We ran DFT-r2SCAN on C1 Cu1 N1 S1 in P63mc, #186 and found that its average ħω_LO is 18 meV.

We ran DFT-r2SCAN on Cl2 Nd2 O7 Ta2 in C2/m, #12 and found that its average ħω_LO is 68 meV.

When Au1 La1 S2 Se1 Sr1 in Cmcm, #63 is calculated with r2SCAN+rVV10 and r2SCAN, the average ħω_LO is 24 meV.

We ran DFT-r2SCAN on the lanthanum silver niobium oxide LaAgNb2O7 in I-4m2, #119 and found that its average ħω_LO is 61 meV.

When Cu2 Se3 Si1 in Cmc21, #36 is calculated with DFT-r2SCAN, the average ħω_LO is 36 meV.

When CaMg2AsP in P3m1 is calculated with DFT-r2SCAN, the average ħω_LO is 37 meV.

We ran DFT-r2SCAN on B3 Li1 N6 Sr4 in Im-3m, #229 and found that its average ħω_LO is 31 meV.

We ran DFT-r2SCAN on As1 Ca2 N1 Sr1 in P4/mmm, #123 and found that its average ħω_LO is 28 meV.

We ran r2SCAN+rVV10 and r2SCAN on In4 P4 S1 Zn1 in R3m, #160 and found that its average ħω_LO is 38 meV.

When Br1 Lu1 S1 in Pmmn, #59 is calculated with r2SCAN+rVV10 and r2SCAN, the average ħω_LO is 29 meV.

When MgTiIrAl intermetallic in F-43m, #216 is calculated with DFT-r2SCAN, the average ħω_LO is 30 meV.

We ran r2SCAN+rVV10 and r2SCAN on InS in R3m and found that its average ħω_LO is 38 meV.

When Sr2CdAs2 in Cmc21 is calculated with r2SCAN+rVV10 and r2SCAN, the average ħω_LO is 23 meV.

We ran DFT-r2SCAN on the magnesium vanadium nitride Mg2VN3 in Cmc21, #36 and found that its average ħω_LO is 90 meV.

We ran DFT-r2SCAN on Ag2In2SiS6 in Cc and found that its average ħω_LO is 25 meV.

When O1-NiO2 in P-3m1, #164 is calculated with r2SCAN+U+rVV10 and r2SCAN+U, the average ħω_LO is 85 meV.

When Ca2 S1 Se1 in R-3m, #166 is calculated with DFT-r2SCAN, the average ħω_LO is 38 meV.

We ran DFT-r2SCAN on Bi3 O7 Sb1 in P-1, #2 and found that its average ħω_LO is 49 meV.

We ran DFT-r2SCAN on the iridium selenide Ir2Se3 in R-3c, #167 and found that its average ħω_LO is 30 meV.

When the strontium yttrium silver selenide SrYAgSe3 in Cmcm, #63 is calculated with r2SCAN+rVV10 and r2SCAN, the average ħω_LO is 23 meV.

We ran r2SCAN+rVV10 and r2SCAN on the lanthanum gold antimonide La3Au3Sb4 in I-43d, #220 and found that its average ħω_LO is 14 meV.

We ran r2SCAN+rVV10 and r2SCAN on the magnesium cadmium selenide MgCdSe2 in P-4m2, #115 and found that its average ħω_LO is 30 meV.

We ran r2SCAN+rVV10 and r2SCAN on BaSrMgBi2 in Cmc21 and found that its average ħω_LO is 15 meV.

When LT-Li6PS5I is calculated with DFT-r2SCAN, the average ħω_LO is 40 meV.